Calculated properties

We ran r2SCAN ΔSCF on r2SCAN+rVV10 geometries on an N atom (in C9H17HfN2; bonded to 2 C and Hf, and to Al of the surface; one of 2 alike) of reacted HfCp(NMe2)3 (split into C9H17HfN2 (on Al and N) and C2H6N (on Al)) on clean (10-10)-oriented AlN surface (adsorbed at an areal density of 0.59/nm²) (remark: its lab check passed, but had no case like this; other products may be lower) and found that its N 1s core-level binding energy (CLBE, from the surface's pre-adsorption vacuum level, aligned to one measured peak) is 403.74 eV, its N 1s chemical shift referenced to the substrate's own N 1s line is 2.63 eV, its initial-state contribution to the N 1s core-level shift relative to the substrate peak is 2.19 eV and its final-state term of ΔE_B(N 1s) relative to the substrate peak is 0.44 eV.

When an Au substitutional on Mo in cubic Mo3Si in Pm-3n, no. 223 (element-rich limits at μ_i = μ_i(pure element) or where a vacancy formation energy reaches zero, other compounds neglected) is calculated with RPBE on r2SCAN geometries (remark: not checked against measurements), the Au impurity formation energy in the Mo-rich limit, referenced to bulk Au is 2.74 eV and the Au impurity formation energy in the Si-rich limit, referenced to bulk Au is 2.33 eV.

When an ordered monolayer of the phosphonic acid C11H26NO3P (R-PO(OH)2 → RPO3H* + H*, R = 11-aminoundecyl, H* on a surface anion) on unfunctionalized GaN(10-10) (grafting density 4.06 molecules/nm², 2 per simulation cell) is calculated with optB88-vdW on rev-vdW-DF2 geometries (remark: this kind of calculation missed its lab check; such changes were mostly too negative; protons moved, so the layer isn't quite the equation's product), the coating-induced work function change Δφ from the vacuum level shift under flat-band conditions is 0.29 eV.

When outward migration of nitrogen at the Al/Ru-terminated (110) surface of RuAl (1.3 N atoms/nm², from the most stable subsurface site within 2.15 Å of the surface to the most stable surface site) is calculated with r2SCAN+rVV10 on rescaled rev-vdW-DF2 geometries (remark: not checked against measurements; the slab may have a lower magnetic state), the ZPE-uncorrected overall barrier is 0.34 eV.

When gaseous TaO(NH2) (name: amidooxotantalum) is calculated with ωB97M-V//ωB97X-D3(BJ) (remark: not checked against measurements; spin-contaminated; lacks much of the ion's spin-orbit lowering), the adiabatic electron affinity is 1.00 eV.

We ran HSE06 (relaxed in HSE06) on Cl_O in amorphous Ga-Zn oxide (Ga:Zn = 1:2) (per-site values, averaged) (remark: a learned potential made the glass; not checked against measurements; a lower hop is often missed; one hop doesn't show how mobile it is) and found that its lowest barrier to a single site-to-site hop of Cl, q = +1 is 1.86 eV.

We ran binary-encounter-Bethe (BEB) theory on G0W0 levels//ωB97X-D3(BJ) on gaseous Ti(allyl)Cl3 (name: (allyl)trichlorotitanium) (remark: not checked against measurements) and found that its peak value of the total electron ionisation cross-section Q_ion is 21.7 Å² and its electron energy at which the ionization cross section peaks is 70 eV.

We ran LAK on r2SCAN geometries on an O atom (bonded to 1 In and 3 Zn; 2.83 Å from the defect) at an O vacancy holding one H (charge +1; as H on metal; the missing O was bonded to 2 In and 2 Zn; nearest metals Zn at 1.9 Å, Zn at 2.2 Å, In at 2.4 Å, In at 2.4 Å and Zn at 3.1 Å) in amorphous In-Zn oxide (In:Zn = 1:3) (remark: such values missed their lab check; a learned potential made the glass) and found that its nuclear quadrupole coupling constant C_Q of ¹⁷O is 1.62 MHz.